Calculated properties

gallium monoxide (GaO) in No. 71
functional: r2SCAN+rVV10
formation energy per atom: -1.73 eV per atom

FH5Rb2Si in No. 107
functional: PET-MAD-S 1.6+D3(BJ) (machine-learned potential)
min. optical phonon freq. at Γ (imag. as negative): 85.75 cm⁻¹

GaMo4Se8 in No. 119
functional: AM05
remark: doubtful: the cell's symmetry or starting geometry may have kept it from a lower structure
N(E) within ~0.4 eV of E_F: 0.558 states/eV per atom
spin polarization near the Fermi level: -8.04 %

Ag2GaS3 in No. 9, (010) facet, film thickness 6.0 Å
functional: r2SCAN meta-GGA
work function φ: 6.36 eV

Ag2GeTe3 in Imm2, (100) surface, 8.9 Å film
functional: optB88-vdW
remark: doubtful: it includes the strain energy of another functional's geometry
E_surf: 0.33 J m⁻²

As3Ga8Sb5 in No. 6, neutral v_Ga (site 5 of 8), supercell of 32 atoms
functional: r2SCAN meta-GGA
N(E) within ~0.4 eV of E_F: 0.227 states/eV per atom

nickel tungstate (NiWO4) in No. 14, (010) facet, film thickness 7.0 Å
functional: BEEF-vdW
total magnetic moment per atom: 0.33 μB per atom

FeMnSn4 in No. 97, Re_Mn, 1 out of 4
functional: DFT (PBEsol)
N(E) within ~0.4 eV of E_F: 0.614 states/eV per atom
spin polarization near the Fermi level: -28.10 %
total spin magnetic moment of the cell: 12.7 μ_B
largest atomic spin magnetic moment: 2.355 μ_B

HfCoSi in P4/nmm
functional: r2SCAN meta-GGA
formation energy per atom: -0.78 eV per atom

manganese tungstate (MnWO4) in No. 2
functional: r2SCAN meta-GGA
N(E) within ~0.4 eV of E_F: 0.176 states/eV per atom
largest atomic spin magnetic moment: 4.152 μ_B
experiment: MnWO4 (P2/c): ordered moment = 4.42 μB (for Mn)

GeNbSc in No. 139, neutral v_Ge, supercell of 30 atoms
functional: HISS
N(E) within ~0.4 eV of E_F: 0.635 states/eV per atom

Ba6FO5 in No. 12
functional: SevenNet-0 (machine-learned potential)
remark: without LO-TO splitting
highest optical phonon frequency at Γ: 291 cm⁻¹

GaInP2 in No. 1, Zn_Ga (site 2 of 2), 1 out of 8
functional: TASK
calculated width of the largest electronic gap close to E_F: 2.159 eV
calculated highest occupied to lowest unoccupied eigenvalue gap: 0.000 eV
experiment: undoped Ga0.5In0.5P (alloy, F-43m): band gap = 1.9 eV (298 K, direct, random alloy (disordered Ga/In))

AsFe3 in No. 221, (111) facet, film thickness 4.1 Å
functional: HSEsol
remark: doubtful
work function φ: 4.39 eV

InAl2As3 in Cc, (010) surface, 12.3 Å film
functional: DFT (PBEsol)
E_surf: 0.68 J m⁻²

CdSSe2Zn2 in No. 119
functional: r2SCAN meta-GGA
mean atomic volume: 23.5 Å³/atom

In2ZnZr3 in No. 123, neutral v_Zn, 24-atom simulation cell, with respect to the elemental phases
functional: DFT-LDA
remark: doubtful: it includes the strain energy of another functional's geometry
defect formation enthalpy ΔH_f: 2.37 eV

SbSc4Te4 in No. 12
functional: r2SCAN meta-GGA
mean atomic volume: 28.0 Å³/atom

BaF5IPb2 in No. 129, (100) facet, film thickness 12.0 Å
functional: PET-OMat-S+D3(BJ) (machine-learned potential)
E_surf: 0.59 J m⁻²

Cd2HgSe6Zn3 in No. 8
functional: r2SCAN meta-GGA
calculated width of the largest electronic gap close to E_F: 0.966 eV
calculated highest occupied to lowest unoccupied eigenvalue gap: 0.966 eV

β-lutetium pyrosilicate, Rh_Si, 1 out of 6
functional: DFT (PBEsol)
total spin magnetic moment of the cell: 1 μ_B
largest atomic spin magnetic moment: 0.462 μ_B

KLa2TaO6 in C2/m
functional: HSE06 hybrid DFT
calculated width of the largest electronic gap close to E_F: 5.335 eV
calculated highest occupied to lowest unoccupied eigenvalue gap: 5.335 eV

C2Cr2MoNb in No. 99
functional: SCAN+rVV10
N(E) within ~0.4 eV of E_F: 0.623 states/eV per atom

AgCu2Sr3Zn3 in No. 190
functional: r2SCAN+D3(BJ)
formation energy per atom: -0.08 eV per atom